* VCuGa2 in P4/mmm, tetragonal: N12 V/N 13 Å³ per atom
* CuTi2Te4 in C2/m, monoclinic: r2SCAN K_0 55 GPa
* trirutile Ta2VO6, (001) biaxial strain, ε = +3%: r2SCANh (remark: not the ground state) largest single-site spin moment (m_max) 2.519 Bohr magnetons, median energy of optical transitions 6.623 eV
* hexagonal La2O2S, (0001) biaxial strain, ε = +1.5%: LDA lowest optical-branch frequency at the BZ center (negative for an imaginary mode) 109.4 cm⁻¹
* GeIn2Te4 in I-4m2, tetragonal: LAK (remark: doubtful: it includes the strain energy of another functional's geometry) formation energy -0.1 eV/atom
* BaSbAs2 in C2/m, at 4 GPa: r2SCAN largest As–ligand distance in the first coordination shell 2.629 Å, dilatation ΔV/V -8.733 %
* TiAu4Zn3 in I4_1/amd, tetragonal: PBEsol formation energy -0.3 eV/atom
* Mo3Pt5 in Pmm2: PBEsol V/N 15 Å³ per atom
* ScCuTe2 in R-3m, rhombohedral: HSE06 V/N 24 Å³ per atom
* B1 CaO, (110) biaxial strain, ε = -2.4%: GLLB-SC calculated bandgap 7.1 eV [experimental value: unstrained CaO (rock-salt, Fm-3m): band gap 7.09 eV]
* Pd4Ni4Si3Ge in I4mm, tetragonal: PET-OMat-S (machine-learned potential) V/N 13 Å³ per atom
* Sc4CdCu2Zn in R-3m, +1.5% biaxial strain in the (0001) plane: r2SCAN V/N 19 Å³ per atom
* SrCaIrGaO6 in Cm, monoclinic: r2SCAN (remark: doubtful: two programs disagree under PBEsol) near-Fermi-level density of states (DOS, window half-width ≈ 0.2 eV) 0.355 states/eV per atom, DOS spin polarization near E_F -98.04 %
* CoPd2 in C2/m, spins ferromagnetic: HSE12s calculated bandgap 0.0 eV
* Ag3AuCd2O8 in P-1, -2.4% biaxial strain in the (010) plane: r2SCAN a 5.758 Å, lattice constant b 5.975 Å, c-axis lattice parameter 6.354 Å, crystallographic density D_x 8.473 g/cc, average nearest-neighbor distance 2.046 Å, shortest Ag–neighbor distance in the first coordination shell 1.991 Å
* C2H7N3O2 in P-1, +2.4% biaxial strain in the (010) plane, other dimensions held: rVV10 energy relative to the unstrained structure 1.285 meV per atom, mean in-plane normal stress in the tension-positive convention 1.009 GPa
* Pd4Cu3Sn2 in C2/m, monoclinic, (100) biaxial strain, ε = +2%: HISS near-Fermi-level density of states (DOS, window half-width ≈ 0.2 eV) 0.218 states/eV per atom, mean in-plane normal stress in the tension-positive convention 4.408 GPa
* BaCaSnBiO6 in F-43m, cubic, pressurized to 12 GPa: PBEsol near-Fermi-level density of states (DOS, window half-width ≈ 0.2 eV) 0.102 states/eV per atom
* Cr3NbHf2N6 in P3m1, trigonal, pressurized to 10 GPa: PBEsol V/N 9 Å³ per atom
* PbNbNO2 in P4/mmm, tetragonal: rSCAN (remark: doubtful: the gap is so narrow that the bands may be inverted) orientationally averaged effective hole mass (harmonic average) 0.337 m_0
* C7H4Cl2O in P2_1, monoclinic, ε_biax = +3% in the (001) plane, all other strains zero: HSE06+D3 average nearest-neighbor distance 1.251 Å, shortest H–neighbor distance in the first coordination shell 1.082 Å, largest H–ligand distance in the first coordination shell 1.106 Å
* MoNbAs3 in C2/m, monoclinic, (100) biaxial strain, ε = -0.8%: HSE06 near-Fermi-level density of states (DOS, window half-width ≈ 0.2 eV) 0.342 states/eV per atom
* ZrNbGa in I4/mmm, tetragonal, +1% axial strain in the [110] direction: mBEEF near-Fermi-level density of states (DOS, window half-width ≈ 0.2 eV) 0.833 states/eV per atom
* C4H5N3O5 in P-1, triclinic: HSE06+D3(BJ) (remark: doubtful) orientationally averaged effective hole mass (harmonic average) 3.266 m_0